| Compound | Symmetry | Functional | Shortest Ca–Cl distance [Å] | Shortest Rb–Cl distance [Å] | Shortest Cs–Cl distance [Å] |
|---|---|---|---|---|---|
| CsRb2CaCl5 | Immm, No. 71 | r²SCAN+rVV10 | 2.61 | 3.20 | 3.79 |